Computed values

Within HSE06 (partly with r2SCAN force constants) + T-matrix and Boltzmann transport, a tin-for-antimony substitution (Sn(Sb)) in cubic AlSb [F-43m] (charge state -1, free-carrier scattering neglected, defect concentration 1 × 10²⁰ cm⁻³) (remark: the same calculation in r2SCAN missed its lab check on dopants that give free carriers; the defect's scattering is probably a little low; the change in the bonds probably reaches beyond the atoms calculated) is found to have a κ_ph at T = 200 K of 84.7 W m-1 K-1, a κ_ph at T = 400 K of 41.0 W m-1 K-1 and a κ_ph at T = 600 K of 25.5 W m-1 K-1.